First-principles data

compound	symmetry	case	method	remark	total magnetic moment per atom [μ_B/atom]
CsCrTe2	C2/m	-	WC	-	0.75
WZrMn2O8(100) surface	No. 65	9.7 Å slab	GAM	not the ground state	0.67
ZrMnP	Pnma	(010) surface, 7.2 Å film	PBEsol	-	0.71
YFe2CoC	P4/mmm	-	HSE06	-	1.24